Calculated properties

compound; symmetry; theory; remark; excess enthalpy over a mechanical mixture of Pmm2 CdHg3STe3 and Pmm2 CdMg3STe3 [meV/atom]
CdMgHg2STe3; Pm; PBEsol; doubtful: it includes the strain energy of another functional's geometry; 13.69